Calculations on Zn₅Te₄S (#156) with r2SCAN yield an electronic permittivity by r2SCAN of 7.32.
Calculations on ScIn₂Cl₅ (#62) with r²SCAN+rVV10, without spin-orbit coupling, over all directions yield an electron effective mass of 2.54 electron masses.
Calculations on the (013) surface plane of MoPt₂ (#71) with r²SCAN+rVV10 yield a work function of 5.16 eV.
Calculations on the (11-20) surface plane of LN-type ZnSnO₃ with r2SCAN yield an ionization energy of 7.20 eV.
With r²SCAN with spin-orbit coupling, we obtain for CdIn₄Sb₄S (#82) an inversion energy by r2SCAN (negative if inverted) of 0.12 eV.
With HSE06, we obtain for Ag₂HgSe₂ (#14) a theoretical least direct gap of 0.88 eV.
With r2SCAN, we obtain for the (010) surface plane of La₂Ti₂O₇ (#36) a surface energy of 0.67 J/m².
With TASK, we obtain for SrAg₂O₂ (#141) a theoretical band gap of 2.34 eV.
Calculations on MgSn₂O₅ (#63) with HSE06 yield a theoretical least direct gap of 3.76 eV.
Calculations on LiTaO₂ (#194) with HSE06 yield a theoretical band gap of 2.71 eV.
Calculations on the (010) surface of Ba(O2)2 (C2/c) with r2SCAN yield a surface energy of 0.27 J/m².
Calculations on InSnO3 (P-31m) with r2SCAN yield a magnetic moment of 0.00 μB per atom.